SevenNet-l3i5 (machine-learned potential) run on polar orthorhombic ZrO₂ finished: total energy relative to the CaF₂-type structure = -46.09 meV/atom
DFT (PBEsol) run on monoclinic HfO₂ (remark: doubtful: it includes the strain energy of another functional's geometry) finished: total energy relative to the CaF₂-type structure = -58.71 meV/atom